First-principles data

Compound	Space group	System	Functional	Result
LuAlF6	Fm-3m	-	DFT-PBEsol	polycrystalline P-wave velocity 6.192 km/s; transverse wave speed c_T in a polycrystalline solid 3.238 km/s; θ_D from elastic constants 434.0 K
Hg₈TaZr₇	Fmmm	dopants on nearby sites	DFT-r2SCAN	minimum Ta–Ta separation 2.904 Å